Computed values

Calculations on a (001) superlattice composed of the perovskites SrTiO3 and BaTiO3 (1 and 1 cation planes in turn, stress-free, space group Cm, pseudocubic axes a ≤ b) with PBEsol (remark: not checked against measurements; omits the quantum motion that keeps real SrTiO3 non-polar) yield a mean polar displacement of Ti along a of 0.080 Å, a mean polar displacement of Ti along b of 0.080 Å and a mean polar displacement of Ti along c of 0.070 Å.
Calculations on the dissociation of adsorbed CH3CH(CH3)NC(CH3)NC(CH3)CH3 into adsorbed CH3CH(CH3)NC(CH3)NC(CH2)CH3 and H on the Co/Si-terminated CoSi(100) surface with harmonic transition-state theory on rev-vdW-DF2 (remark: this method missed its lab check on barriers) yield a log10 of the forward rate constant in s⁻¹ (200 °C) of 11.0, a log10 of the forward rate constant in s⁻¹ (300 °C) of 11.4, a log10 of the forward rate constant in s⁻¹ (400 °C) of 11.7, a log10 of the backward rate constant in s⁻¹ (300 °C, per site at unit coverages) of 7.7 and a log10 of the reaction probability per collision from the gas (300 °C) of 0.0.
With HSE06, we obtain for V_O near the a-Al2O3/a-InGaZnO4 interface (5.1 Å into the amorphous Al2O3 from interface 2, total charge 0, reaction: the O vacancy + H2 → 2 H on its cations) (remark: one path at one site in one model; not checked against measurements) a forward barrier of 0.65 eV, a reverse barrier of 1.74 eV and a reaction energy (final less initial state) of -1.08 eV.
Calculations on an O atom (bonded to 2 Ga and 1 Zn; 3.51 Å from the defect) at interstitial H (charge +1; as a hydroxyl; nearest metals Zn at 2.4 Å, Zn at 2.5 Å, Zn at 2.5 Å, Zn at 2.6 Å and Ga at 2.8 Å) in a-InGaZnO (In:Ga:Zn = 1:3:6) with r2SCAN (remark: not checked against measurements; a learned potential made the glass; without the cell's charged background, about 0.2 eV higher per unit of positive charge; with the core hole its sign may differ) yield an initial-state O 1s binding-energy shift (relative to its element's mean in the defect-free film) of -0.26 eV and an initial-state O 1s binding-energy shift (relative to the same atom without the defect) of -0.02 eV.